Calculated properties

r2SCAN predicts that Ta2Co3Si [P63/mmc] has a shear modulus μ of 135 GPa and an E-modulus of 346 GPa.
r2SCAN predicts that MgTaN2 [P63/mmc] has a shear modulus μ of 168 GPa and an E-modulus of 408 GPa.
r2SCAN+U gives RuTa2O6 [P42/mnm] a shear modulus μ of 86 GPa and an E-modulus of 229 GPa.
r2SCAN+U+rVV10 predicts that Cu2V2O7 [P-1] has a shear modulus μ of 31 GPa and an E-modulus of 72 GPa.
r2SCAN gives Sr19CuIn12 [Pm] a shear modulus μ of 10 GPa and an E-modulus of 26 GPa.
r2SCAN gives Th2CuAl2Si3 [P3m1] a shear modulus μ of 61 GPa and an E-modulus of 153 GPa.
r2SCAN predicts that TaTeCl3 [P2/c] has a shear modulus μ of 5 GPa and an E-modulus of 13 GPa.
r2SCAN+rVV10 gives RbSiF5 [C2] a shear modulus μ of 5 GPa and an E-modulus of 14 GPa.
r2SCAN gives NbNiPd2 [I4/mmm] a shear modulus μ of 90 GPa and an E-modulus of 238 GPa.
r2SCAN gives Zr2MoCN [Pmma] a shear modulus μ of 151 GPa and an E-modulus of 377 GPa.
r2SCAN predicts that Ti4P2N3 [P63/mmc] has a shear modulus μ of 95 GPa and an E-modulus of 250 GPa.
r2SCAN+rVV10 predicts that Ge2Te5 [R-3m] has a shear modulus μ of 33 GPa and an E-modulus of 83 GPa.